Simulation summary

r²SCAN predicts that Nb migration in bulk Cu (remark: this method missed its lab check) has a Nb–V pair migration energy (Cu sites) of 0.70 eV.